GGA-PBEsol run on Zr3Ir2NiZnAl2 (Cm, No. 8) finished: density of states within about 0.4 eV of the Fermi energy = 0.574 states/eV per atom
MS-B86bl run on MgSc2In (P4/mmm, No. 123) finished: density of states within about 0.4 eV of the Fermi energy = 0.818 states/eV per atom
r2SCAN+D3(BJ) run on NbW3S7Te (P3m1, No. 156), N_S defect (site 4 of 7), 1-in-21 replacement finished: density of states within about 0.4 eV of the Fermi energy = 0.308 states/eV per atom
r²SCAN run on FePd9Ag2 (P4/mmm, No. 123) finished: density of states within about 0.4 eV of the Fermi energy = 0.807 states/eV per atom, spin polarization around the Fermi energy = -26.94 %, maximum spin magnetic moment on a single atom = 3.607 μ_B
SCAN+rVV10 run on HfWPd2Si2 (Pmn21, No. 31) finished: density of states within about 0.4 eV of the Fermi energy = 0.426 states/eV per atom
GGA-PBEsol run on Ni4AuS8 (F-43m, No. 216) finished: density of states within about 0.4 eV of the Fermi energy = 0.547 states/eV per atom
r²SCAN run on Nb5WC3N3 (P3m1, No. 156), B_N defect (site 2 of 3), 1-in-12 replacement finished: density of states within about 0.4 eV of the Fermi energy = 0.430 states/eV per atom
GGA-PBEsol run on UCrC2 (Pnma, No. 62), B_C defect (6-fold site), 1-in-16 replacement finished: density of states within about 0.4 eV of the Fermi energy = 0.954 states/eV per atom
r²SCAN run on ScMnCo2C (P2/m, No. 10), V_C[0] defect, supercell of 30 atoms finished: density of states within about 0.4 eV of the Fermi energy = 0.614 states/eV per atom, spin polarization around the Fermi energy = -6.01 %, total magnetic moment per cell = 27.53 μ_B, maximum spin magnetic moment on a single atom = 3.041 μ_B
HSE run on Ti3Ni4 (R-3, No. 148), Y_Ti defect, 1-in-12 replacement finished: density of states within about 0.4 eV of the Fermi energy = 0.490 states/eV per atom
r2SCAN+rVV10 run on MnCo2Pb (Fm-3m, No. 225) finished: density of states within about 0.4 eV of the Fermi energy = 0.646 states/eV per atom, spin polarization around the Fermi energy = -19.10 %, maximum spin magnetic moment on a single atom = 3.541 μ_B
r²SCAN run on BiInNi2O6 (R3, No. 146), V_O[0] defect (next to 2 Ni), supercell of 40 atoms finished: density of states within about 0.4 eV of the Fermi energy = 0.164 states/eV per atom, spin polarization around the Fermi energy = 37.38 %, total magnetic moment per cell = 10 μ_B, maximum spin magnetic moment on a single atom = 1.482 μ_B
r²SCAN run on AlB2-type WB2 finished: density of states within about 0.4 eV of the Fermi energy = 0.424 states/eV per atom
HSE run on A15 Cr3Rh finished: density of states within about 0.4 eV of the Fermi energy = 0.940 states/eV per atom
HSE run on Ir2RhGa4 (I4/mmm, No. 139) finished: density of states within about 0.4 eV of the Fermi energy = 0.318 states/eV per atom
r²SCAN run on CoNiCu3Al5 (P4mm, No. 99), Al_Co[0] defect, supercell of 40 atoms finished: density of states within about 0.4 eV of the Fermi energy = 0.208 states/eV per atom, spin polarization around the Fermi energy = -5.96 %, total magnetic moment per cell = 1.514 μ_B, maximum spin magnetic moment on a single atom = 0.866 μ_B
vdW-DF-cx run on Ca2HfZrSb4 (P2/m, No. 10), Bi_Sb defect (next to 3 Ca, 1 Hf and 2 Zr), 1-in-16 replacement finished: density of states within about 0.4 eV of the Fermi energy = 0.280 states/eV per atom
GGA-PBEsol run on Ti2InS (R3m) finished: density of states within about 0.4 eV of the Fermi energy = 0.721 states/eV per atom
r²SCAN run on Sc9Ga3O2 (P-3m1, No. 164), V_Sc[0] defect (13-fold site), supercell of 28 atoms finished: density of states within about 0.4 eV of the Fermi energy = 0.780 states/eV per atom
HSE run on ScPt2Sn (P63/mmc, No. 194) finished: density of states within about 0.4 eV of the Fermi energy = 0.319 states/eV per atom
r2SCAN+D3(BJ) run on ZrTiV2N4 (R-3m), B substituting for N (next to 3 Ti and 3 Zr), 12.5% B finished: density of states within about 0.4 eV of the Fermi energy = 0.576 states/eV per atom
HSE run on Ti2TaCo7Pt2 (P2/m, No. 10) finished: density of states within about 0.4 eV of the Fermi energy = 0.353 states/eV per atom
rev-vdW-DF2 run on Ti4S6TeSe (Cm, No. 8) finished: density of states within about 0.4 eV of the Fermi energy = 0.343 states/eV per atom, energy relative to the composition-weighted average of Ti2S3Se and Ti2S3Te in their Pm forms = 2.919 meV/atom
GGA-PBEsol run on eta-carbide Nb3Cr3C, substitutional vanadium impurity at the Cr site (6-fold site), 1-in-12 replacement (remark: doubtful: the average over energy may be far from the value at the Fermi level itself, and can even change the other way) finished: density of states within about 0.4 eV of the Fermi energy = 0.770 states/eV per atom
TM run on MgPd7Te2 (I4/mmm), neutral Pd interstitial, 30-atom cell finished: density of states within about 0.4 eV of the Fermi energy = 0.479 states/eV per atom
SCAN+rVV10 run on BaAg2AlSe4 (I222, No. 23) finished: density of states within about 0.4 eV of the Fermi energy = 0.304 states/eV per atom
HSE run on GdAgCu4 (F-43m), neutral Cu vacancy, 24-atom cell finished: density of states within about 0.4 eV of the Fermi energy = 0.356 states/eV per atom, spin polarization around the Fermi energy = -11.47 %, total magnetic moment per cell = 29.81 μ_B, maximum spin magnetic moment on a single atom = 7.161 μ_B
GGA-PBEsol run on Ru3FeGa2 (P4/mmm), Ge substituting for Ga, 1 in 8 finished: density of states within about 0.4 eV of the Fermi energy = 0.751 states/eV per atom, spin polarization around the Fermi energy = -0.17 %, total magnetic moment per cell = 0.171 μ_B, maximum spin magnetic moment on a single atom = 2.535 μ_B
MN15-L run on Sc2NbB6 (P6/mmm, No. 191) finished: density of states within about 0.4 eV of the Fermi energy = 0.178 states/eV per atom
r2SCAN+rVV10 run on Nb4Co3Ni3Al2 (Pm) finished: density of states within about 0.4 eV of the Fermi energy = 1.105 states/eV per atom
GGA-PBEsol run on LaAu3 (P63/mmc) finished: density of states within about 0.4 eV of the Fermi energy = 0.398 states/eV per atom
optB88-vdW run on Zr3In2Al (P4/mmm, No. 123) finished: density of states within about 0.4 eV of the Fermi energy = 0.705 states/eV per atom